Within DFT-r2SCAN, Sc7BiO4Se8 in No. 107 (remark: doubtful: the average over energy may be far from the value at the Fermi level itself, and can even change the other way) is found to have a DOS within ~0.4 eV of EF of 0.168 states/eV per atom.